Simulation summary

Hf3ZrO8 [I-42m], Co on Hf's site, site 4d at 0 0.5 0.25
functional: r²SCAN with HSE06 band edges
remark: further charges may be stable
N<sub>unpaired</sub> (q = +3): 2
N<sub>unpaired</sub> (q = +2): 1
N<sub>unpaired</sub> (q = 0): 5
N<sub>unpaired</sub> (q = -1): 4
N<sub>unpaired</sub> (q = -2): 3
N<sub>unpaired</sub> (q = -3): 2

hexagonal Ca<sub>3</sub>SbBO<sub>3</sub> [P6<sub>3</sub>/mmc], antisite oxygen on the antimony sublattice
functional: r²SCAN with HSE06 band edges
N<sub>unpaired</sub> (q = +1): 0.00
N<sub>unpaired</sub> (q = 0): 1
N<sub>unpaired</sub> (q = -1): 0.00

2H-stannic sulfide, aluminum substitutional on tin
functional: r²SCAN+rVV10 with HSE06 band edges
N<sub>unpaired</sub> (q = +1): 0.00
N<sub>unpaired</sub> (q = 0): 1
N<sub>unpaired</sub> (q = -1): 0.00

calcium ferrite-type strontium scandate, zirconium substitutional on scandium, 4c lattice site at (0.08, 0.25, 0.89) in reduced coordinates
functional: r²SCAN with HSE06 band edges
remark: further charges may be stable
N<sub>unpaired</sub> (q = +1): 0.00
N<sub>unpaired</sub> (q = 0): 1

tetragonal strontium magnesium molybdenum oxide [I4/m], vacant oxygen site, at (0, 0, 0.26) on a 4e lattice site
functional: r²SCAN with HSE06 band edges
remark: further charges may be stable
N<sub>unpaired</sub> (q = +2): 0.00
N<sub>unpaired</sub> (q = +1): 1

R-Nb2O5 [C2/m], Ti on Nb's site
functional: r²SCAN with HSE06 band edges
N<sub>unpaired</sub> (q = +2): 1
N<sub>unpaired</sub> (q = +1): 0.00
N<sub>unpaired</sub> (q = -1): 0.00

rock salt rubidium hydride, copper interstitial defect
functional: r²SCAN+rVV10 with HSE06 band edges
N<sub>unpaired</sub> (q = +3): 0.00
N<sub>unpaired</sub> (q = +2): 1
N<sub>unpaired</sub> (q = +1): 0.00
N<sub>unpaired</sub> (q = 0): 1

scheelite-type calcium selenate, carbon substitutional on oxygen
functional: r²SCAN with HSE06 band edges
N<sub>unpaired</sub> (q = +4): 0.00
N<sub>unpaired</sub> (q = +2): 0.00
N<sub>unpaired</sub> (q = +1): 1
N<sub>unpaired</sub> (q = 0): 0.00

Ca4TiN4 [P-1], interstitial N
functional: r²SCAN with HSE06 band edges
N<sub>unpaired</sub> (q = +2): 1
N<sub>unpaired</sub> (q = +1): 2
N<sub>unpaired</sub> (q = 0): 1
N<sub>unpaired</sub> (q = -1): 0.00

orthorhombic Ca<sub>5</sub>Al<sub>2</sub>Sb<sub>6</sub> [Pbam], tellurium substitutional on antimony, site multiplicity 4, Wyckoff letter h, frac. coords 0.16 0.09 0.5
functional: r²SCAN+rVV10 with HSE06 band edges
remark: further charges may be stable
N<sub>unpaired</sub> (q = +1): 0.00
N<sub>unpaired</sub> (q = 0): 1

monoclinic Ti<sub>2</sub>Pt<sub>2</sub>SnSi [Pm], vacant tin site, Wyckoff site 1b, x = 0.37, y = 0.5, z = 0.62
functional: r²SCAN with HSE06 band edges
remark: further charges may be stable
N<sub>unpaired</sub> (q = +2): 0.00
N<sub>unpaired</sub> (q = +1): 1
N<sub>unpaired</sub> (q = -2): 2
N<sub>unpaired</sub> (q = -3): 1

rhombohedral CaY<sub>2</sub>ZrO<sub>6</sub> [R3], niobium substitutional on zirconium
functional: r²SCAN with HSE06 band edges
N<sub>unpaired</sub> (q = +1): 0.00
N<sub>unpaired</sub> (q = 0): 1
N<sub>unpaired</sub> (q = -1): 2
N<sub>unpaired</sub> (q = -2): 3